DFT results

MACE-MPA-0 (machine-learned potential) predicts that a free-standing 2D crystal of NbS3TeW has an energy of mixing from NbWS4 and NbWTe4 as such sheets of 31.28 meV/atom.